Simulation summary

* Nb5Se4(100) (I4/m)/aluminum arsenide (110) (F-43m) interface: r²SCAN+rVV10 shortest distance across the interface 2.46 Å, interface dipole (ID) -0.622 eV
* yttrium disilicide (10-10) (P6/mmm)/InGaP2(001) (P-4m2) [zincblende (100)] interface: r²SCAN+rVV10 shortest distance across the interface 2.33 Å, interface dipole (ID) 0.589 eV
* carbon(0001) (P63/mmc)/discandium carbide (0001) (P-3m1) interface: r²SCAN+rVV10 shortest distance across the interface 2.35 Å, ΔΦ (C relative to Sc2C) 0.0366 eV
* boron nitride (0001) (P63/mmc)/gallium phosphate (0001) (P3121) interface: r²SCAN+rVV10 shortest distance across the interface 1.57 Å